Computed values

Formula, Case, Functional, Remark, C_Q (e²qQ/h) of ²H [MHz], Quadrupole asymmetry parameter η
amorphous InGaZnO4, "H atom (neighbours In at 1.97 Å (which has 5 O), In at 2.25 Å (5 O); nearest O at 2.64 and 2.79 Å) at an O vacancy holding one H (charge +1; as H on metal; the missing O was bonded to 3 In and 1 Ga; nearest metals In at 2.1 Å, In at 2.2 Å, Ga at 2.3 Å, In at 2.3 Å and Ga at 3.3 Å)", LAK on r2SCAN geometries, "such values missed their lab check, which had only other elements; a learned potential made the glass", 0.027, 0.50